DFT results

According to rev-vdW-DF2, Ti(CH3CH(CH2)CH3)I3 adsorbed on Al3Ti(110) terminated by a layer of Al atoms has a shortest bond from adsorbate Ti to surface Al of 2.78 Å, a shortest bond from adsorbate Ti to surface Ti of 2.79 Å, a shortest bond from adsorbate C to surface Al of 2.13 Å, a shortest bond from adsorbate I to surface Al of 2.71 Å, a Ti-C bond length within the adsorbate of 2.46 Å and a longest C-C bond length within the adsorbate of 1.56 Å.
According to rev-vdW-DF2, SiH2SiH2 adsorbed at the (011) face of IrSi with Si termination (axis convention b < a < c) (remark: an adsorbate has partly split; a pose with a barely broken bond is lower; some starts fell apart, so it may be short-lived) has a net Bader charge on the adsorbate of 0.75 e, a work function change on adsorption (one adsorbate per 1.57 nm²) of -0.05 eV and a highest harmonic wavenumber of the adsorbate of 2148 cm-1.
At the PBE0-D3(BJ)//ωB97X-D3(BJ) level, the gas-phase dissociative electron attachment e⁻ + NbO(OMe)2 → NbO(OMe)⁻ + OCH3 (remark: not checked against measurements; a ground state's spin is unsure) shows a thermochemical threshold energy at 0 K of 3.61 eV.
According to RPBE//r2SCAN+rVV10, the reaction Cl* + H* → HCl(g) (recombinative desorption) at the two atoms of one dimer (Si-Cl and Si-H) on otherwise unpassivated Si(001)-(2×1) (2.36 nm² cell) (remark: not checked against measurements) has a reaction energy (to the separated products) of 2.31 eV.